compound  symmetry  method  formation energy from the elements [eV/atom]
Ba2In6Ga3  No. 189  r²SCAN  -0.40
LaRu2Ga5  No. 71  r²SCAN  -0.47
Nb6VSn  No. 200  r²SCAN  -0.12
Na4CeAc3S8  R-3m  r2SCAN+rVV10  -2.09
CaMg2In5  No. 139  r²SCAN  -0.27
GdSeF  P4/nmm  r²SCAN  -3.16
Rb2SmAcTe4  No. 10  r2SCAN+rVV10  -1.71
Li4Cr3Ti5O16  No. 8  r2SCAN+U  -2.85
SrPdIn  No. 57  r²SCAN  -0.68
Fe4Ni5Pd2  No. 12  r²SCAN  -0.03
Y2CoRhGa  No. 44  r²SCAN  -0.60
Ba2Ag2Zn  No. 12  r²SCAN  -0.25
Sc4Co3Ni  No. 123  r²SCAN  -0.35
Na2YPaSe4  No. 10  r2SCAN+rVV10  -1.73
LiGdNiPb  No. 216  r²SCAN  -0.43
Zr6As2O  No. 12  r²SCAN  -1.33